Compound & Space group & Theory & Energy to lift an f electron into the empty bands, in the Hubbard-I limit [eV] \\
\hline
SmAuBi$_{2}$ & P4/nmm, tetragonal & GGA-PBEsol & 6.2 \\
Yb$_{2}$P & R-3m, rhombohedral & GGA-PBEsol & 0.2 \\
YbNiH3 & Pm-3m & GGA-PBEsol & 0.6 \\
TbSc$_{4}$S$_{5}$ & I4/m, tetragonal & GGA-PBEsol & 2.9 \\